Computed values

* RhCuAl2 (space group Fm-3m): vdW-DF3-opt2 (remark: without LO-TO splitting) highest zone-center phonon frequency 305 cm⁻¹
* HfAl2Mn3 (space group P4/mmm), shear strain of +5.4% between the [100] and [001] directions: HSE06 (remark: without LO-TO splitting) highest zone-center phonon frequency 301 cm⁻¹
* Ti2Ge (space group I4/mcm): PBEsol (remark: without LO-TO splitting) highest zone-center phonon frequency 350 cm⁻¹
* In4NSbPAs (space group Cm), +1.5% uniaxial strain along [010], other dimensions held: PET-OMat-S+D3(BJ) (machine-learned potential) (remark: without LO-TO splitting) highest zone-center phonon frequency 473 cm⁻¹
* Sc2Si (space group P-3m1): rVV10 (remark: without LO-TO splitting) highest zone-center phonon frequency 325 cm⁻¹
* ordered In0.2Al0.8N (space group R-3m), pressure: 4 GPa: PBEsol (remark: without LO-TO splitting) highest zone-center phonon frequency 804 cm⁻¹
* KIF2 (space group P6_3/mmc): LDA (remark: without LO-TO splitting) highest zone-center phonon frequency 484 cm⁻¹
* Pt7Ni (space group Fm-3m): PBEsol (remark: without LO-TO splitting) highest zone-center phonon frequency 214 cm⁻¹